adsorbed antimony cluster of 6 atoms on the clean Ti-terminated TiN(111) surface, lowest form found, unreacted with the surface | RPBE (remark: the same calculation in r2SCAN+rVV10 missed its lab check; a larger cell may hold a lower, longer shape; the slab's magnetism may be an artefact) | binding energy per atom against free atoms (positive if bound): 4.08 eV | energy to split into adsorbed clusters of 4 and 2 atoms: -0.64 eV | energy to split into adsorbed clusters of 3 and 3 atoms: -0.66 eV
a-InGaZnO$_{4}$, Ga atom (bonded to 5 O; 3.89 Å from the defect) at an O vacancy holding one H (charge -1; as H on metal; the missing O was bonded to 2 In and 1 Ga; nearest metals In at 1.9 Å, In at 2.5 Å, Ga at 3.1 Å, Ga at 3.7 Å and Ga at 3.8 Å) | HSE06 on r2SCAN geometries (remark: such values missed their lab check; a learned potential made the glass; it may ionize in a larger cell; metals trap two of the electrons, and in HSE06 such forms are almost never as stable as charge +1) | quadrupole coupling C_Q of ⁷¹Ga: 18.6 MHz